- hexagonal V2GeC [P63/mmc]: HSE06+D3 c33 393 GPa, c44 222 GPa, c66 102 GPa